Computed values

| crystal | case | theory | result |
|---|---|---|---|
| aqueous [MoF6(H2O)] | capped trigonal prismatic, singlet | B3LYP-D4/C-PCM with 12 explicit outer waters | average bond distance r(Mo–F) 1.874 Å; mean Mo–O(aqua) distance 2.122 Å; number of hydrogen bonds donated to outer-sphere water molecules 2; number of hydrogen bonds donated to the solute by outer-shell water molecules 1 |
| [MoF(OH)₅]²⁻(aq) | S = 1 state in an octahedral environment | B3LYP-D4/C-PCM with 12 explicit outer waters | average bond distance r(Mo–F) 2.048 Å; ⟨r(Mo–OOH)⟩ 2.036 Å; number of hydrogen bonds donated to outer-sphere water molecules 5; number of hydrogen bonds donated to the solute by outer-shell water molecules 9 |
| [MoF₂(OH)₄]²⁻(aq) | S = 1 state in an octahedral environment | B3LYP-D4/C-PCM with 12 explicit outer waters | average bond distance r(Mo–F) 2.058 Å; ⟨r(Mo–OOH)⟩ 2.012 Å; number of hydrogen bonds donated to outer-sphere water molecules 4; number of hydrogen bonds donated to the solute by outer-shell water molecules 9 |